Calculated properties

Cs2Sr(SeO3)2 (space group #166) by r2SCAN -> ΔEf -1.8 eV/atom
Sc4Rh7Sb6 (space group Im-3m) by r2SCAN -> imaginary part of the interband dielectric function at 0.5 eV 21, imaginary part of the interband dielectric function at 0.75 eV 38, imaginary part of the interband dielectric function at 1 eV 23, imaginary part of the interband dielectric function at 1.25 eV 23, imaginary part of the interband dielectric function at 1.5 eV 28, imaginary part of the interband dielectric function at 2 eV 18
Ni2Zn2Ga (space group #12) by r2SCAN -> elastic tensor component C11 246 GPa, elastic tensor component C12 145 GPa, elastic tensor component C13 81.9 GPa, elastic tensor component C22 250 GPa, elastic tensor component C23 79.8 GPa, elastic tensor component C33 252 GPa
RaSc2F8 (space group #12) by r2SCAN -> electron DOS mass mde 11 m_e, conduction band effective density of states Nc at 300 K 9.2e+20 cm⁻³, gap to the next-higher conduction band 0.02 eV, mh 12 m_e, hole density-of-states effective mass 14 m_e, effective DOS Nv (T = 300 K) 1.3e+21 cm⁻³
Y2Co2Zn (space group #71) by r2SCAN -> principal component of the electric field gradient at the zinc site -6.55 ×10²¹ V/m², Zn quadrupolar asymmetry parameter ηQ 0.68, abs(CQ) for Zn 19.3 MHz, maximum zinc nuclear quadrupole resonance (NQR) frequency 5.39 MHz
Fr2Hg3Ge2S8 (space group #2) by r2SCAN+rVV10 -> ΔEf -0.7 eV/atom
TiZn2Ge (space group P4/mmm) by r2SCAN (remark: metallic, and in good metals electrons carry most of the heat) -> electronic heat conductivity λe at 300 K by the Wiedemann–Franz–Lorenz law 74 W m-1 K-1, B/G 1.68, longitudinal sound velocity vL 5.45 km/s, transverse elastic wave velocity vt 3.14 km/s, Debye-averaged speed of sound 3.49 km/s, TD 424 K, minimum lattice thermal conductivity 1.1 W m-1 K-1
LaCu4Ga8 (space group #139) by r2SCAN -> avg. Bader charge (La) 1.36 e, avg. Bader charge (Cu) -0.21 e, avg. Bader charge (Ga) -0.06 e
Ca3Ni2Si4O14 (space group #15) by r2SCAN+U -> energy above the hull (EAH) 34 meV per atom, density 3.63 g/cc
Zr4SnN2S (space group P-6m2) by r2SCAN -> elastic tensor component C11 241 GPa, elastic tensor component C12 105 GPa, elastic tensor component C13 120 GPa, elastic tensor component C33 274 GPa, elastic tensor component C44 106 GPa
Y3Ag2Al4 (space group C2/m) by r2SCAN -> density of states at the Fermi level 0.49 per eV per atom
CsHgPdF5 (space group #74) by r2SCAN -> hole effective mass along [100] 0.56 m_e, hole effective mass along c 17 m_e, hole mass along the b-axis 24 m_e
Ta2GeB (space group #194) by r2SCAN -> imaginary part of the interband dielectric function at 0.5 eV 19, imaginary part of the interband dielectric function at 0.75 eV 19, imaginary part of the interband dielectric function at 1 eV 19, imaginary part of the interband dielectric function at 1.25 eV 19, imaginary part of the interband dielectric function at 1.5 eV 19, imaginary part of the interband dielectric function at 2 eV 17
C12H10Br2 (space group #15) by r2SCAN+rVV10 -> energy above the hull (EAH) 121 meV per atom, cohesion energy 4.98 eV/atom, density 2.09 g/cc
RbPbBr3 (rubidium lead bromide) (space group #62) by r2SCAN+rVV10 -> dNN(Pb–Br) 2.86 Å, dNN(Rb–Br) 3.52 Å
K2CuU3S8 (space group R3m) by r2SCAN+rVV10 -> ΔEf -1.5 eV/atom
La12Ni6Ga (space group Im-3) by r2SCAN -> Ga 4s PDOS per atom integrated over occupied states 1.3, EF-referenced center of mass of the occupied Ga 4s partial DOS -5.82 eV, Ga 4p PDOS per atom integrated over occupied states 2.2, EF-referenced center of mass of the occupied Ga 4p partial DOS -1.21 eV
ScHfNiPt (space group #216) by r2SCAN -> unscreened Drude plasma energy 5.51 eV, lowest-energy plasmon 12.79 eV, localized surface plasmon resonance quality factor −ε1/ε2 at 633 nm 0.03, solar-weighted absorptance of an optically thick sample 41 %, luminous transmittance T_lum for a 10 nm thin film 44 %, interband ε2 averaged over 800–2500 nm 19
ScAu2Al2 (space group #129) by r2SCAN -> unscreened Drude plasma energy 5.38 eV, minimum unscreened plasma energy over polarizations 4.71 eV, lowest-energy plasmon 10.93 eV, localized surface plasmon resonance quality factor −ε1/ε2 at 633 nm 0.04, solar-weighted absorptance of an optically thick sample 39 %, luminous transmittance T_lum for a 10 nm thin film 29 %
NbMnNi (space group Amm2) by r2SCAN -> ΔEf -0.1 eV/atom
Y2In3Si2 (space group #12) by r2SCAN -> nearest-neighbour Si–Si distance 2.32 Å, dNN(In–Si) 2.78 Å, dNN(Y–Si) 2.99 Å
PuO2(O2)·4H2O (space group #15) by r2SCAN+rVV10 -> dNN(O–H) 0.97 Å, nearest-neighbour O–O distance 1.43 Å, dNN(Pu–O) 1.77 Å
Y4Mg5Ag (space group #12) by r2SCAN (remark: metallic, and in good metals electrons carry most of the heat) -> B/G 1.84, longitudinal sound velocity vL 4.61 km/s, transverse elastic wave velocity vt 2.59 km/s, Debye-averaged speed of sound 2.88 km/s, TD 290 K, minimum lattice thermal conductivity 0.62 W m-1 K-1
BaSmFe2O5 (space group #123) by r2SCAN+U -> O 2p PDOS per atom integrated over occupied states 5.1, oxygen 2p band centre (filled states only, valence band top at zero) -4.05 eV
WPtAu (space group P4/nmm) by r2SCAN -> CIE L* 84, CIELAB a* 2, CIE 1976 b* coordinate 6, colour coordinate C* (CIELAB) 6
CaYPd (space group #12) by r2SCAN -> shear modulus of elasticity 14.3 GPa, Young's modulus 38.9 GPa, Poisson ratio (ν) 0.37, density 4.39 g/cc, B 47.6 GPa, universal elastic anisotropy index 2.5
CsBiVI6 (space group #149) by r2SCAN+U+rVV10 -> vanadium site moment 2.69 μB
Y2MnNi3As4 (space group #115) by r2SCAN -> Y 4d PDOS per atom integrated over occupied states 2.2, Mn 3d PDOS per atom integrated over occupied states 5.6, EF-referenced center of mass of the occupied Mn 3d partial DOS -2.99 eV, Ni 3d PDOS per atom integrated over occupied states 8.9, EF-referenced center of mass of the occupied Ni 3d partial DOS -2.29 eV, As 4s PDOS per atom integrated over occupied states 1.6
V2MoSn (space group P4/mmm) by r2SCAN -> principal component of the electric field gradient at the vanadium site -3.06 ×10²¹ V/m², V quadrupolar asymmetry parameter ηQ 0.00, abs(CQ) for V 3.85 MHz, maximum vanadium nuclear quadrupole resonance (NQR) frequency 0.825 MHz, principal component of the electric field gradient at the molybdenum site 10.5 ×10²¹ V/m², Mo quadrupolar asymmetry parameter ηQ 0.00
Cm2BrCl5 (space group #6) by r2SCAN+rVV10 -> energy above the hull (EAH) 4 meV per atom, cohesion energy 4.57 eV/atom, density 6.17 g/cc, total magnetization 0.00 μB per formula unit, SOC-corrected formation energy -2.504 eV/atom
Sn3Te4 (space group #12) by HSE06 -> theoretical band-gap energy (incl. SOC) 0.00 eV
Pb5SnBr12 (space group #12) by r2SCAN + spin-orbit coupling -> hole-band spin splitting 0.00 meV, valence-band spin-splitting coefficient α 0.00 eV Å, spin splitting of the conduction band 0.00 meV, conduction-band spin-splitting constant α 0.00 eV Å